First-principles data

With DFT (r2SCAN), we obtain for Na₃Ca₂PaO₆ (No. 12) an electron DOS effective mass of 20 mₑ, an effective density of states in the conduction band at 300 K of 2.2e+21 per cm³, a gap to the next-higher conduction band of 0.56 eV, a hole effective mass of 4.1 mₑ, a valence band DOS mass of 6.5 mₑ and an effective density of states in the valence band at 300 K of 4.2e+20 per cm³. Calculations on CrB-type PrNi with DFT (r2SCAN) yield an avg. Bader vol. (Pr) of 23.0 Å^3 and an avg. Bader vol. (Ni) of 21.5 Å^3. With DFT (r2SCAN), we obtain for Sc4Rh2CuZn (R-3m) a Sc-3d N(EF) per eV per Sc atom of 0.63, a Rh-4d N(EF) per eV per Rh atom of 0.30, a Cu-3d N(EF) per eV per Cu atom of 0.15 and a Zn-3d N(EF) per eV per Zn atom of 0.013. Calculations on Sc₁₂Co₅Sb (No. 71) with DFT (r2SCAN) yield a Sc-3d N(EF) per eV per Sc atom of 0.52, a Co-3d N(EF) per eV per Co atom of 0.35, a Sb-5s N(EF) per eV per Sb atom of 0.007 and a Sb-5p N(EF) per eV per Sb atom of 0.080. Calculations on Ba₂SrTaO₆ (No. 14) with hybrid DFT (HSE06) yield a max. abs. magnetic moment per O atom (within atomic spheres) of 0.25 μ_B. With DFT (r2SCAN), we obtain for Fe₃Pt₁₂Zn (No. 123) a ΔEf of -0.32 eV per atom. Calculations on Fr₂LiTmAt₆ (No. 225) with hybrid DFT (HSE06) (remark: 4f levels left out) yield a calculated smallest direct band-gap energy Eg,dir of 3.43 eV, a calculated SOC-corrected band gap of 2.81 eV and a calculated minimum vertical band gap in the presence of SOC of 2.81 eV. With r²SCAN+U, we obtain for Li₅Mn₃(PO₄)₄ (No. 6) a first-neighbor distance r(P–O) of 1.51 Å, a first-neighbor distance r(Li–O) of 2.04 Å and a first-neighbor distance r(Mn–O) of 2.04 Å. With DFT (r2SCAN), we obtain for VFeBeGa (No. 216) a 400–700 nm absorption cross section per volume of a sphere in water in the small-particle limit of 11 μm²/μm³ and a 700–1350 nm absorption cross section per volume of a sphere in water in the small-particle limit of 3.5 μm²/μm³. With r²SCAN with spin–orbit coupling, we obtain for Y₂Co₃Ga₅ (No. 72) a magneto-crystalline anisotropy energy density K_MCA of 0.38 MJ/m³, an E_MCA of 0.13 meV per magnetic atom and a net spin magnetization of 0.06 T. With DFT (r2SCAN), we obtain for TaFe₄Ni (No. 216) a reflectance dip wavelength of 390 nm and a reflectance at the dip of 45 %. With hybrid DFT (HSE06), we obtain for C₁₃H₈ClCuN₅O (No. 11) a max. abs. magnetic moment per Cu atom (within atomic spheres) of 0.69 μ_B. With DFT (r2SCAN), we obtain for Ni3Bi2S2 (C2/m) an electron occupation of the 3d subshell per nickel atom of 8.8, an occupied Ni 3d band centre relative to EF of -2.28 eV, an electron occupation of the 6s subshell per bismuth atom of 1.9, an occupied Bi 6s band centre relative to EF of -11.46 eV, an electron occupation of the 6p subshell per bismuth atom of 3.1 and an occupied Bi 6p band centre relative to EF of -3.74 eV. With DFT (r2SCAN), we obtain for Sr₄RhAg₂ (No. 12) a calculated Eg of 0.00 eV. Calculations on C₁₉H₁₄ClCuN₃O (No. 2) with r²SCAN+rVV10 yield a cell volume per atom of 10.4 Å³/atom. Calculations on BaAu₁₀In (No. 47) with DFT (r2SCAN) yield an electron occupation of the 5p subshell per barium atom of 6.0, an occupied Ba 5p band centre relative to EF of -13.79 eV, an electron occupation of the 5d subshell per gold atom of 9.8, an occupied Au 5d band centre relative to EF of -4.50 eV, an electron occupation of the 5s subshell per indium atom of 1.7 and an occupied In 5s band centre relative to EF of -4.68 eV. Calculations on Ba₂Mg₃Pt₂ (No. 12) with DFT (r2SCAN) yield an avg. Bader vol. (Ba) of 30.2 Å^3, an avg. Bader vol. (Mg) of 12.5 Å^3 and an avg. Bader vol. (Pt) of 44.1 Å^3. Calculations on CaHf2P3 (P-3m1) with DFT (r2SCAN) yield a ρ × λ (worst axis) of 70.7 ×10⁻¹⁶ Ω m². With hybrid DFT (HSE06), we obtain for Ba₃ZnSb₂O₉ (No. 194) a calculated smallest direct band-gap energy Eg,dir of 4.13 eV, a calculated SOC-corrected band gap of 4.13 eV and a calculated minimum vertical band gap in the presence of SOC of 4.13 eV. With r²SCAN+rVV10, we obtain for K₂SnBi₂ (No. 12) an electron occupation of the 6s subshell per bismuth atom of 1.8, an occupied Bi 6s band centre relative to EF of -10.75 eV, an electron occupation of the 6p subshell per bismuth atom of 3.7 and an occupied Bi 6p band centre relative to EF of -2.09 eV. Calculations on SrCaAg (C2/m) with DFT (r2SCAN) yield a R at λ = 450 nm of 46 %, a R at λ = 550 nm of 72 %, a R at λ = 633 nm of 77 % and a R at λ = 650 nm of 77 %. With DFT (r2SCAN), we obtain for Ti4CuZnC2 (P-6m2) a density of states at the Fermi energy of 0.56 per eV per atom. Calculations on BaCaBiAmO₆ (No. 2) with DFT (r2SCAN) yield a magnitude of the Am spin magnetic moment with spin-orbit coupling of 3.88 μ_B. With DFT (r2SCAN), we obtain for Rb3La2YO6 (C2/m) a hole band mass in a direction inclined at 11° to [100] of 2.1 mₑ, a mh* along b of 3.0 mₑ and a hole effective mass at 11 degrees from the direction perpendicular to the ab plane of 15 mₑ.